First-principles data

formula & symmetry & case & method & remark & result \\
\hline
amorphous In-Zn oxide (In:Zn = 2:1) & - & O atom (neighbours Zn at 1.93 Å (which has 4 O), Zn at 1.96 Å (5 O), In at 2.01 Å (5 O), Zn at 2.07 Å (5 O)), defect-free, quenched sample 2, 1 eV broadening, energy scale calibrated to ZnO's measured peak & r²SCAN with half a core hole & such values missed their lab check; a learned potential made the glass & oxygen K-edge photoabsorption onset (defined by σ reaching 0.25 Mb) 531.54 eV; intensity-weighted mean energy of the O K-edge absorption (528–548 eV) 539.22 eV; X-ray absorption peak energy Ep (O K edge, 1st of 3 peaks) 535.0 eV; energy of the 2nd of 3 maxima in the oxygen K-edge X-ray absorption spectrum 537.6 eV; energy of the 3rd of 3 absorption maxima at the oxygen K edge 545.7 eV \\
NaCl-type MgO supercell (16 f.u.) with 2 Al substituting for Mg and 2 N substituting for O & - & lowest arrangement found, stress-free, space group Fmmm, pseudocubic axes a ≤ b ≤ c, single domain at 0 K and fixed strain & r²SCAN+rVV10 with PBEsol's Born charges and ε∞ & this method missed its lab check; r2SCAN+rVV10 misses the rise in permittivity seen in real (Be,Mg)O films & smallest principal component of the static permittivity tensor 11.6; middle eigenvalue of ε_static 12.2; largest principal zero-frequency dielectric constant 12.3 \\
gaseous Al(vinyl)Cl2 & - & name: dichloro(vinyl)aluminium & G0W0@ωB97X-D3(BJ)//ωB97X-D3(BJ) & not checked against measurements & BE of occupied level 8 (levels counted from the highest, degeneracies grouped) 15.2 eV; BE of occupied level 9 (levels counted from the highest, degeneracies grouped) 16.4 eV; BE of occupied level 10 (levels counted from the highest, degeneracies grouped) 19.4 eV; BE of occupied level 11 (levels counted from the highest, degeneracies grouped) 24.6 eV; BE of occupied level 12 (levels counted from the highest, degeneracies grouped) 25.1 eV \\
amorphous In-Ga-Zn oxide (In:Ga:Zn = 1:3:2) & - & 8 non-hydroxyl O atoms (those within 4 Å of the defect) at interstitial H (charge +1; as a hydroxyl; nearest metals Ga at 2.4 Å, In at 2.6 Å, Ga at 2.7 Å, Zn at 2.9 Å and Ga at 3.2 Å) & r2SCAN & not checked against measurements; a learned potential made the glass; without the cell's charged background, about 0.2 eV higher per unit of positive charge & initial-state contribution to the mean oxygen 1s binding-energy shift from the same atoms in the absence of the defect 0.10 eV \\
near-interfacial V_O defect with one Cl atom added, a-ZrO2 on a-Al2O3 & - & 0.1 Å into the amorphous Al2O3 from interface 1 & HSE06 & one site in one model; includes a wider rearrangement of the stack; a lower structure may be missing; not checked against measurements & energy gain on capture of a free Cl atom (positive if bound), Fermi level at the a-ZrO2 valence band maximum -0.52 eV; binding energy of Cl relative to a free Cl atom (positive if bound), Fermi level at midgap of amorphous ZrO2 2.01 eV \\
amorphous oxide of In and Ga in the atomic ratio 1:5 & - & Ga atom (neighbours O at 1.85, 1.87, 1.88 and 1.88 Å; nearest metal Ga at 2.98 Å; 5.17 Å from the defect) at an O vacancy with one H 2.8 Å away (charge 0; as H on metal; the missing O was bonded to 1 In and 2 Ga; the metals nearest to the vacant site are Ga at 2.1 Å, In at 2.2 Å, Ga at 2.6 Å, In at 2.8 Å and Ga at 3.2 Å) & r2SCAN & a learned potential made the glass; this form is never the stable one in HSE06 & s contribution to the local spin moment in the PAW sphere 0.003 electrons; p-projected spin density integrated over the atomic PAW sphere 0.002 electrons; d-projected spin population within the atomic PAW sphere 0.001 electrons \\
Ge-Ge bond cleavage in Ge(GeH3)(OH)2-GeH3 (a cluster model of germanium) by HF2⁻ in aqueous solution & - & 3 further explicit waters, etchant at 1 mol/L, an alternative to the lowest path found, associative path & PBE0-D3(BJ)/SMD//B3LYP-D4 & this method missed its lab check; ωB97M-V's barriers for Ge and SiGe are far above those from measured etch rates & maximum Gibbs energy rise from the reactants or any minimum to a later transition state at 25 °C 116.5 kJ/mol \\
amorphous HfO2 with 6.7 F atoms/nm² & - & surface F atom (bonded to Hf; 1.8 Å below the adsorbate-free surface's top heavy atom) beside intact adsorbed EtSH, coverage 0.84 per nm² & PBEsol ΔSCF on r²SCAN+rVV10 geometries & its lab check passed, but had no case like this; one small patch, and a learned potential made the glass; the surface is metastable, as it has a lower form & F 1s binding energy (referenced to the vacuum level of the adsorbate-free surface, calibrated to one measured line) 690.26 eV \\
Sb in place of Si at the Pnma-NiSi(010)/TaN(0001) coincidence interface, the latter Ta-terminated and WC-type & - & one solute atom per 1.42 nm², matched at 5:19 surface cells, rotated by 7.4°, TaN strained by 3.5% and -3% & r2SCAN & not checked against measurements; an idealized interface, with no sites tried inside the TaN; the host has moments that may be an artifact; the conductor would break within itself first & surface segregation energy of a substitutional solute from bulk NiSi onto the NiSi fracture surface (< 0 when bound) -2.23 eV \\
amorphous Si2N2O surface with 1.7 NH2/nm², 3.4 OH/nm² and 3.4 NH/nm² & - & etch step (*O)Si(OH)3 + H2O(g) → *OH + Si(OH)4(g) (H2O breaking the last Si-O back bond; once the site has reacted with 2 H2O), at the Si that starts bonded to O at 1.62, O at 1.63, O at 1.63 and O at 1.68 Å, whose 1.68 Å bond breaks, 1.18 nm² cell & r²SCAN+rVV10 & one patch of a glass that a learned potential made; one site of one small amorphous model; the surface is metastable, as it has a lower form & Si-O distance at the transition state (a bond that the reaction forms) 1.82 Å; O-H distance at the transition state (a bond that the reaction forms) 1.94 Å; scissile O–H bond length in the transition structure 0.98 Å; scissile Si–O bond length in the transition structure 2.21 Å \\
aqueous species Cu(C6H6NO6)(H2O)2⁻ & - & octahedral, doublet, ligand bound by 1 amine N and 3 carboxyl O; ligand, in any protonation state: nitrilotriacetate & ωB97M-V/SMD//B3LYP-D4 with no outer waters & - & highest occupied orbital eigenvalue εH -9.424 eV; E_LUMO (possibly a diffuse state) -0.147 eV; continuum-model energy of solvation -366.2 kJ/mol; μ about the COM 12.20 D \\
an O vacancy near the interface of amorphous Al2O3 on ZnO(11-20) & - & 2.4 Å into the ZnO from interface 2, at a site bonded to 4 Zn, Fermi level at the VBM of ZnO, against O2 molecules & HISS & one site in one model; not converged with the cell's size; not checked against measurements & formation energy of the defect with charge q = +2 -0.80 eV; formation energy of the defect with charge q = +1 1.99 eV; formation energy of the defect with charge q = 0 4.42 eV \\
gaseous SiF3(iPr-amd) & - & name: (N,N'-diisopropylacetamidinato)trifluorosilane & ωB97X-D3(BJ) & - & shortest central atom–ligand distance d(Si–F) 1.607 Å; longest Si–F distance from the central atom to a ligand 1.628 Å; shortest central atom–ligand distance d(Si–N) 1.797 Å; longest Si–N distance from the central atom to a ligand 1.975 Å; smallest ∠(F–Si–F) 97 deg; widest angle at silicon between two Si–F bonds 114 deg \\
reaction Ru(acac)3* → Ru(acac)2* + acac* on Al-terminated RuAl(100) precovered with 11.2 H per nm² & - & 1.61 nm² cell, acac: acetylacetonate & RPBE//rev-vdW-DF2 & - & activation energy from the adsorbed reactant 0.28 eV \\
reaction Sc(cyclo[CCHCHCHCH])CpCl* → ScCpCl* + cyclo[CCHCHCHCH]* on Sc/Si-terminated ScSi(010) (axes c < a < b) & - & - & rev-vdW-DF2 & this method missed its lab check; the saddle has no imaginary mode on a rigid slab; DFT didn't follow the whole path & activation energy from the adsorbed reactant 1.24 eV \\
cubic InP & No. 216 & defect pair of phosphorus-site oxygen and indium-site silicon, in its lowest form at each charge & HSE06 & - & change in defect formation energy at -1.5% volumetric strain under hydrostatic deformation, charge state +2, Fermi level at the VBM -78 meV; change in defect formation energy at +1.5% volumetric strain under hydrostatic deformation, charge state +2, Fermi level at the VBM 64 meV; change in defect formation energy at -2% biaxial strain in the (001) plane, most favorable orientation, charge state +2, Fermi level at the VBM -99 meV; change in defect formation energy at +2% biaxial strain in the (001) plane, most favorable orientation, charge state +2, Fermi level at the VBM 249 meV; E_form(ε = -1%) − E_form(ε = 0), uniaxial σ ∥ [110], q = +2, EF = EV, lowest-energy orientation 10 meV; E_form(ε = +1%) − E_form(ε = 0), uniaxial σ ∥ [110], q = +2, EF = EV, lowest-energy orientation 47 meV \\